First-principles data

When a short-circuited capacitor of tetragonal P4mm PbTiO3(001) with O-terminated IrO2(110) electrodes (11 cation planes thick, ending in PbO, rutile IrO2 strained to fit the film, single domain, at the interface that the polarization points toward) is calculated with r2SCAN+rVV10 (remark: not checked against measurements; an electrode reconstructed; an interface reacted), the Pb(film)–O(electrode) contacts per unit interface area is 6.6 per nm², the shortest Pb(film)–O(electrode) distance is 2.24 angstrom, the average contact length d_avg from lead in the film to oxygen in the electrode is 2.39 angstrom, the Pb(film)–Ir(electrode) contacts per unit interface area is 6.6 per nm², the shortest Pb(film)–Ir(electrode) distance is 2.87 angstrom and the average contact length d_avg from lead in the film to iridium in the electrode is 3.07 angstrom.